DFT results

vacant O site with hydrogen introduced, located close to where amorphous Al2O3 meets the (001) face of bixbyite In2O3, 5.2 Å deep in a-Al2O3, measured from interface 1 / HSE06 hybrid DFT (remark: one site in one model; the defect moves or rebonds away from this site; a lower structure may be missing; the passivant doesn't stay bonded at the defect; binding against interstitial H probably comes from the glass's unlike sites, not an attraction; includes a wider rearrangement of the stack; not checked against measurements) / binding energy (positive if bound) relative to interstitial H 4.9 Å into the amorphous Al2O3 (Fermi level at mid-gap of bixbyite In2O3) 0.54 eV
near-interface C dangling bond with three Si back-bonds at SiO2 on both polar faces of 4H-SiC, in model 3, 0.7 Å into the 4H-SiC from interface 2, the C face, (000-1), of 4H-SiC against SiO2, total charge 0, reaction: C• + H2 → C-H + H / r2SCAN + harmonic transition-state theory (remark: one path at one site in one model; only H's modes are counted; no tunnelling; the same calculation in HSE06 missed its lab check) / kr,H/kr,D at 125 °C 2.8